Q: What does r2SCAN give for cubic intermetallic CuPd [Pm-3m] ([100] tensile deformation with full transverse and shear relaxation) (remark: past the first instability in r2SCAN)?
A: The volume change (at 7.5% tensile strain) is 0.5 %, the volume change (at 8.8% tensile strain) is 0.5 % and the volume change (at 10% tensile strain) is 0.5 %.

Q: What does r2SCAN give for ZrO2 [Pca21] (polar orthorhombic structure, axes b < c < a, in shear on (110) along [001], other stresses relaxed)?
A: The volume change (at 1.4% shear strain) is 0.0 %, the volume change (at 3.5% shear strain) is 0.1 %, the volume change (at 5.2% shear strain) is 0.3 %, the volume change (at 6.1% shear strain) is 0.4 %, the volume change (at 7% shear strain) is 0.5 % and the volume change (at 7.9% shear strain) is 0.8 %.

Q: What does r2SCAN give for cubic GaN (gallium nitride) [F-43m] (shear plane (111), shear direction [11-2], remaining stresses zero)?
A: The volume change (at 1.4% shear strain) is 0.0 %, the volume change (at 3.5% shear strain) is 0.0 %, the volume change (at 7% shear strain) is -0.2 %, the volume change (at 10.5% shear strain) is -0.4 %, the volume change (at 14% shear strain) is -0.7 % and the volume change (at 17.5% shear strain) is -1.0 %.

Q: What does r2SCAN give for tetragonal O2Si [P4_12_12] (low cristobalite, [001] uniaxial tensile loading, transverse and shear stresses relaxed) (remark: past the first instability in r2SCAN)?
A: The volume change (at 30% tensile strain) is 22.9 %, the volume change (at 32.5% tensile strain) is 23.4 %, the volume change (at 35% tensile strain) is 24.2 %, the volume change (at 37.5% tensile strain) is 24.8 %, the volume change (at 40% tensile strain) is 25.7 % and the volume change (at 42.5% tensile strain) is 26.6 %.

Q: What does r2SCAN give for CoSi2 [Fm-3m] (fluorite-type structure, under a constant hydrostatic tension of 2 GPa, in shear on (001) along [110], other stresses relaxed, stress and strain counted from the hydrostatic state) (remark: past the first instability in r2SCAN)?
A: The volume change (at 14% shear strain) is 0.6 %.

Q: What does r2SCAN give for cubic ZnS (zinc sulfide) [F-43m] ([111] tensile deformation with full transverse and shear relaxation)?
A: The volume change (at 1% tensile strain) is 0.5 %, the volume change (at 2.5% tensile strain) is 1.3 %, the volume change (at 5% tensile strain) is 2.7 %, the volume change (at 7.5% tensile strain) is 4.3 %, the volume change (at 10% tensile strain) is 6.0 % and the volume change (at 12.5% tensile strain) is 8.1 %.

Q: What does r2SCAN give for tetragonal intermetallic TaAl3 [I4/mmm] (D0₂₂ lattice strained normal to the (110) plane, in-plane lattice parameters held fixed)?
A: The volume change (at 1.2% tensile strain) is 1.2 %, the volume change (at 3% tensile strain) is 3.0 %, the volume change (at 6% tensile strain) is 6.0 %, the volume change (at 9% tensile strain) is 9.0 %, the volume change (at 12% tensile strain) is 12.0 % and the volume change (at 15% tensile strain) is 15.0 %.

Q: What does r2SCAN give for a periodically ordered alloy containing 1 W_Mo per 16 Mo lattice sites in Mo [Im-3m] (Mo15W (Pm-3m), neutral cell, [100] uniaxial tension with lateral and shear stresses relaxed)?
A: The volume change (at 1% tensile strain) is 0.5 %, the volume change (at 2.5% tensile strain) is 1.3 %, the volume change (at 5% tensile strain) is 2.6 %, the volume change (at 7.5% tensile strain) is 3.7 %, the volume change (at 10% tensile strain) is 4.7 % and the volume change (at 12.5% tensile strain) is 5.4 %.

Q: What does r2SCAN give for cubic NbN (niobium nitride) [Fm-3m] ((110) equi-biaxial tensile straining with free Poisson relaxation perpendicular to the plane) (remark: in r2SCAN the structure is unstable, or nearly so, even before it's strained)?
A: The volume change (at 8% biaxial strain) is 8.1 %, the volume change (at 10% biaxial strain) is 10.0 %, the volume change (at 12% biaxial strain) is 12.6 %, the volume change (at 14% biaxial strain) is 15.6 %, the volume change (at 16% biaxial strain) is 18.8 % and the volume change (at 18% biaxial strain) is 22.3 %.

Task: estimate the r2SCAN result for cubic SrF2 (strontium fluoride) [Fm-3m] (CaF2 prototype, tensile axis ∥ [100], all other σij = 0) (remark: past the first instability in r2SCAN).
Answer: volume change (at 47.5% tensile strain) 42.5 %, volume change (at 50% tensile strain) 46.7 %, volume change (at 52.5% tensile strain) 51.1 %, volume change (at 55% tensile strain) 55.7 %, volume change (at 57.5% tensile strain) 60.4 % and volume change (at 60% tensile strain) 65.4 %

Task: estimate the r2SCAN result for cubic ZrN (zirconium nitride) [Fm-3m] (shear plane (001), shear direction [100], remaining stresses zero).
Answer: volume change (at 21% shear strain) 0.4 %, volume change (at 24.5% shear strain) 0.8 %, volume change (at 28% shear strain) 1.6 %, volume change (at 30.4% shear strain) 2.4 %, volume change (at 31.5% shear strain) 3.0 % and volume change (at 33.2% shear strain) 4.0 %

Q: What does r2SCAN give for cubic MgAl2O4 (magnesium aluminum oxide) [Fd-3m] (spinel, [100] tension, all other stress components relaxed) (remark: past the first instability in r2SCAN)?
A: The volume change (at 17.5% tensile strain) is 7.3 %, the volume change (at 20% tensile strain) is 8.9 %, the volume change (at 22.5% tensile strain) is 10.5 %, the volume change (at 25% tensile strain) is 12.4 % and the volume change (at 27.5% tensile strain) is 14.2 %.

Task: estimate the r2SCAN result for MgF2 [P42/mnm] (rutile-type structure, in tension along [001], other stresses relaxed) (remark: past the first instability in r2SCAN).
Answer: volume change (at 20% tensile strain) 9.6 %, volume change (at 22.5% tensile strain) 11.1 %, volume change (at 25% tensile strain) 12.5 %, volume change (at 27.5% tensile strain) 14.0 %, volume change (at 30% tensile strain) 15.5 % and volume change (at 32.5% tensile strain) 17.3 %

Q: What does PBEsol give for Co [P63/mmc] (in uniaxial strain normal to (11-20), lateral lattice held) (remark: past the first instability in PBEsol)?
A: The volume change (at 60% tensile strain) is 60.0 %.

Q: What does r2SCAN give for cubic Ru [Fm-3m] (sheared along [11-2] on the (111) plane with hydrostatic pressure held at 8 GPa, remaining stresses relaxed, stress and strain referenced to the hydrostatically compressed crystal) (remark: past the first instability in r2SCAN)?
A: The volume change (at 10.5% shear strain) is 0.4 %, the volume change (at 14% shear strain) is 0.7 %, the volume change (at 17.5% shear strain) is 1.1 %, the volume change (at 21% shear strain) is 1.5 % and the volume change (at 24.5% shear strain) is 1.9 %.

Q: What does r2SCAN give for V [Im-3m] (in tension along [111], other stresses relaxed) (remark: past the first instability in r2SCAN)?
A: The volume change (at 27.5% tensile strain) is 8.6 %, the volume change (at 30% tensile strain) is 9.8 %, the volume change (at 32.5% tensile strain) is 10.9 %, the volume change (at 35% tensile strain) is 12.0 %, the volume change (at 37.5% tensile strain) is 12.9 % and the volume change (at 40% tensile strain) is 13.8 %.

Task: estimate the r2SCAN result for cubic intermetallic AuAl2 [Fm-3m] (cubic fluorite, shear plane (111), shear direction [11-2], all other σij = 0) (remark: past the first instability in r2SCAN).
Answer: volume change (at 21% shear strain) 0.8 %, volume change (at 24.5% shear strain) 1.4 %, volume change (at 28% shear strain) 2.2 % and volume change (at 31.5% shear strain) 3.5 %

Q: What does r2SCAN give for tetragonal TiO2 (titanium oxide) [I4_1/amd] (anatase structure, uniaxial tension along [110], all other stress components relaxed) (remark: past the first instability in r2SCAN)?
A: The volume change (at 37.5% tensile strain) is 14.5 %, the volume change (at 40% tensile strain) is 16.0 %, the volume change (at 42.5% tensile strain) is 17.6 %, the volume change (at 45% tensile strain) is 19.3 %, the volume change (at 47.5% tensile strain) is 20.9 % and the volume change (at 50% tensile strain) is 22.5 %.

Task: estimate the r2SCAN result for cubic RuSi (ruthenium silicide) [Pm-3m] (shear plane (123), shear direction [11-1], remaining stresses zero) (remark: past the first instability in r2SCAN).
Answer: volume change (at 14% shear strain) 1.8 %, volume change (at 17.5% shear strain) 2.7 %, volume change (at 21% shear strain) 3.7 %, volume change (at 24.5% shear strain) 4.8 % and volume change (at 28% shear strain) 5.8 %

Q: What does r2SCAN give for orthorhombic HfO2 (hafnium oxide) [Pca2_1] (polar o-phase (b < c < a setting), uniaxial tensile stress along [010], lateral stresses relaxed)?
A: The volume change (at 1% tensile strain) is 0.4 %, the volume change (at 2.5% tensile strain) is 1.1 %, the volume change (at 5% tensile strain) is 2.3 %, the volume change (at 7.5% tensile strain) is 3.4 %, the volume change (at 10% tensile strain) is 4.4 % and the volume change (at 12.5% tensile strain) is 5.4 %.

Q: What does r2SCAN give for orthorhombic PdSi (palladium silicide) [Pnma] (MnP-type phase, lattice parameters b < a < c, shear deformation in the (001)[010] system with relaxation of the other stresses)?
A: The volume change (at 1.4% shear strain) is 0.0 %, the volume change (at 3.5% shear strain) is 0.1 %, the volume change (at 7% shear strain) is 0.2 % and the volume change (at 10.5% shear strain) is 0.4 %.

Task: estimate the r2SCAN result for hexagonal CrSi2 (chromium silicide) [P6_222] (C40-type structure, fully relaxed shear deformation in the (11-21)[1-100] system).
Answer: volume change (at 1.4% shear strain) 0.0 %, volume change (at 3.5% shear strain) 0.1 %, volume change (at 7% shear strain) 0.4 %, volume change (at 10.5% shear strain) 1.0 %, volume change (at 14% shear strain) 1.7 % and volume change (at 17.5% shear strain) 2.7 %

Task: estimate the r2SCAN result for cubic AlAs (aluminum arsenide) [F-43m] (sheared along [11-2] on (111) with all other stress components relaxed to a constant 2 GPa hydrostatic tension, stress and strain in excess of their hydrostatic values).
Answer: volume change (at 21% shear strain) -1.4 %, volume change (at 24.5% shear strain) -2.0 %, volume change (at 28% shear strain) -2.6 %, volume change (at 31.5% shear strain) -3.4 %, volume change (at 35% shear strain) -4.2 % and volume change (at 38.5% shear strain) -5.2 %

Task: estimate the r2SCAN result for cubic Pd [Fm-3m] (shear plane (111), shear direction [-1-12], remaining stresses zero) (remark: a lower, probably false magnetic state was set aside).
Answer: volume change (at 1.4% shear strain) 0.0 %, volume change (at 3.5% shear strain) 0.0 % and volume change (at 7% shear strain) 0.2 %